Simulation summary

With r2SCAN+rVV10, we obtain for the reaction N-H* + SiMe4 → N-SiMe3* + CH4 (first ligand exchange) on β-Si$_{3}$N$_{4}$(0001) surface with 6.0 NH$_{2}$/nm² and 6.0 NH/nm² (slab area 1.50 nm² per cell) (remark: charges from the smooth valence density) a transition-state Bader charge of the reacting nitrogen atom of -1.88 e, a transition-state Bader charge of the reacting hydrogen atom of 0.46 e, a transition-state Bader charge of the reacting silicon atom of 2.80 e and a transition-state Bader charge of the reacting carbon atom of -0.41 e.